Simulation summary

Crystal & Symmetry & System & Method & Remark & Charge state stable across the entire band gap [e] \\
\hline
gallium mononitride & - & indium–silicon complex (In$_{Ga}$–Si$_{Ga}$) & HSE06 & shallow levels aren't counted & 1 \\
4H-carborundum & - & boron–nitrogen complex (B$_{Si}$–N$_{C}$) & HSE06 & shallow levels aren't counted & 0 \\
zinc-blende GaSb & F-43m & Si on Sb's site next to interstitial H & HSE06 & shallow levels aren't counted & 0 \\
germanium & - & bismuth–tin complex (Bi$_{Ge}$–Sn$_{Ge}$) & HSE06 & shallow levels aren't counted & 1 \\
bixbyite diindium trioxide & Ia-3 & tin–zirconium complex (Sn$_{In}$–Zr$_{In}$) & HSE06 & shallow levels aren't counted & 2 \\
zinc monoxide & - & fluorine–sulfur complex (F$_{O}$–S$_{O}$) & HSE06 & shallow levels aren't counted & 1 \\
diamond cubic Si & Fd-3m & Bi on Si's site next to Ge on Si's site & HSE06 & shallow levels aren't counted & 1 \\
zinc blende Si$_{0.5}$Ge$_{0.5}$ & F-43m & gallium–antimony complex (Ga$_{Si}$–Sb$_{Si}$), ordered alloy & HSE06 & shallow levels aren't counted & 0 \\
gallium monoarsenide & - & arsenic–nitrogen complex (As$_{Ga}$–N$_{As}$) & HSE06 & shallow levels aren't counted & 0 \\